Calculated properties

1. amorphous Ta0.68Zr0.22Sc0.1O2.29: r2SCAN+rVV10 (remark: a learned potential made the glass) mass per unit volume 6.977 g/cm³, elastic modulus 100 GPa, ⟨CN_cation⟩ 5.86, average bond distance 2.018 angstrom, formation energy -3.21 eV per atom
2. amorphous Ta0.48Ti0.38Al0.14O2.17: r2SCAN+rVV10 (remark: a learned potential made the glass) mass per unit volume 5.835 g/cm³, elastic modulus 99.2 GPa, ⟨CN_cation⟩ 5.42, average bond distance 1.929 angstrom, formation energy -3.13 eV per atom
3. amorphous Hf62Al38 oxide: r2SCAN+rVV10 (remark: a learned potential made the glass) mass per unit volume 7.561 g/cm³, elastic modulus 149 GPa, ⟨CN_cation⟩ 5.70, average bond distance 2.015 angstrom, formation energy -3.55 eV per atom
4. amorphous AlHfSiLaOxNy (Al:Hf:Si:La = 70:13:9:8, O:N = 93:7): r2SCAN+rVV10 (remark: a learned potential made the glass) mass per unit volume 4.410 g/cm³, elastic modulus 139 GPa, ⟨CN_cation⟩ 4.88, average bond distance 1.929 angstrom, formation energy -3.16 eV per atom
5. amorphous In0.85Sn0.09Ga0.06O1.55: r2SCAN+rVV10 (remark: a learned potential made the glass) mass per unit volume 6.774 g/cm³, elastic modulus 109 GPa, ⟨CN_cation⟩ 5.65, average bond distance 2.140 angstrom, formation energy -1.79 eV per atom
6. amorphous SiAlTaOxNy (Si:Al:Ta = 40:36:24, O:N = 63:37): a learned potential density (d) 4.360 g/cm³, number density 77.49 atoms/nm³, ⟨CN_cation⟩ 4.373
7. amorphous 32.5In$_2$O$_3$-46.4SnO$_2$-21.2SiO$_2$ (mol%): r2SCAN+rVV10 (remark: a learned potential made the glass) mass per unit volume 5.991 g/cm³, elastic modulus 105 GPa, ⟨CN_cation⟩ 5.46, average bond distance 2.060 angstrom, formation energy -1.96 eV per atom
8. amorphous Si0.39Zr0.31Ta0.3O2.15: r2SCAN+rVV10 (remark: a learned potential made the glass) mass per unit volume 4.853 g/cm³, elastic modulus 82.8 GPa, ⟨CN_cation⟩ 5.09, average bond distance 1.908 angstrom, formation energy -3.16 eV per atom
9. amorphous Si0.16Sb0.15Te0.345Se0.345: a learned potential density (d) 4.561 g/cm³, number density 29.21 atoms/nm³, mean number of nearest neighbours per atom 2.601
10. amorphous As0.48Se0.52: r2SCAN+rVV10 (remark: a learned potential made the glass) mass per unit volume 4.467 g/cm³, elastic modulus 15.9 GPa, mean number of nearest neighbours 2.49, average bond distance 2.438 angstrom, formation energy -0.0155 eV per atom
11. amorphous Fe0.63Ga0.15P0.22: DFT-r2SCAN (remark: a learned potential made the glass) mass per unit volume 7.089 g/cm³, mean number of nearest neighbours 11.7, average bond distance 2.571 angstrom, formation energy -0.117 eV per atom
12. amorphous Fe0.71Y0.09Si0.09B0.11: DFT-r2SCAN (remark: a learned potential made the glass) mass per unit volume 6.616 g/cm³, mean number of nearest neighbours 11.8, average bond distance 2.605 angstrom, formation energy -0.0131 eV per atom
13. amorphous Al0.76Hf0.12Si0.12O1.62: r2SCAN+rVV10 (remark: a learned potential made the glass) mass per unit volume 4.071 g/cm³, elastic modulus 147 GPa, ⟨CN_cation⟩ 4.82, average bond distance 1.846 angstrom, formation energy -3.25 eV per atom
14. amorphous Ge0.44S0.56: r2SCAN+rVV10 (remark: a learned potential made the glass) mass per unit volume 3.313 g/cm³, elastic modulus 28.5 GPa, mean number of nearest neighbours 2.83, average bond distance 2.303 angstrom, formation energy -0.211 eV per atom
15. amorphous Ti0.55Zr0.45O2: r2SCAN+rVV10 (remark: a learned potential made the glass) mass per unit volume 4.681 g/cm³, elastic modulus 133 GPa, ⟨CN_cation⟩ 6.10, average bond distance 2.038 angstrom, formation energy -3.46 eV per atom
16. amorphous Bi25Nb19Te56 oxide: r2SCAN+rVV10 (remark: a learned potential made the glass) mass per unit volume 6.084 g/cm³, elastic modulus 46.5 GPa, ⟨CN_cation⟩ 4.75, average bond distance 2.083 angstrom, formation energy -1.56 eV per atom
17. amorphous Ge0.31Sb0.13Se0.56: r2SCAN+rVV10 (remark: a learned potential made the glass) mass per unit volume 4.759 g/cm³, elastic modulus 22.8 GPa, mean number of nearest neighbours 2.76, average bond distance 2.492 angstrom, formation energy -0.160 eV per atom
18. amorphous Sb0.05Te0.87S0.08: r2SCAN+rVV10 (remark: a learned potential made the glass) mass per unit volume 5.608 g/cm³, elastic modulus 19.8 GPa, mean number of nearest neighbours 2.35, average bond distance 2.824 angstrom, formation energy 0.101 eV per atom
19. amorphous In0.4Sn0.4Ga0.2O1.7: r2SCAN+rVV10 (remark: a learned potential made the glass) mass per unit volume 6.440 g/cm³, elastic modulus 113 GPa, ⟨CN_cation⟩ 5.54, average bond distance 2.072 angstrom, formation energy -1.80 eV per atom
20. amorphous Ge0.33Sb0.2Se0.41S0.06: r2SCAN+rVV10 (remark: a learned potential made the glass) mass per unit volume 4.911 g/cm³, elastic modulus 28.2 GPa, mean number of nearest neighbours 2.91, average bond distance 2.536 angstrom, formation energy -0.110 eV per atom
21. amorphous ZrHfOxNy (Zr:Hf = 65:35, O:N = 70:30): r2SCAN+rVV10 (remark: a learned potential made the glass) mass per unit volume 7.174 g/cm³, elastic modulus 154 GPa, ⟨CN_cation⟩ 6.24, average bond distance 2.150 angstrom, formation energy -3.04 eV per atom
22. amorphous Si29In17Se54: r2SCAN+rVV10 (remark: a learned potential made the glass) mass per unit volume 4.128 g/cm³, elastic modulus 22.5 GPa, mean number of nearest neighbours 2.74, average bond distance 2.447 angstrom, formation energy -0.366 eV per atom
23. amorphous Si0.71P0.15Al0.14O2.005: r2SCAN+rVV10 (remark: a learned potential made the glass) mass per unit volume 2.329 g/cm³, elastic modulus 70.4 GPa, ⟨CN_cation⟩ 4.03, average bond distance 1.626 angstrom, formation energy -2.88 eV per atom
24. amorphous SiZrOxNy (Si:Zr = 93:7, O:N = 13:87): r2SCAN+rVV10 (remark: a learned potential made the glass) mass per unit volume 3.179 g/cm³, elastic modulus 224 GPa, ⟨CN_cation⟩ 4.15, average bond distance 1.778 angstrom, formation energy -1.32 eV per atom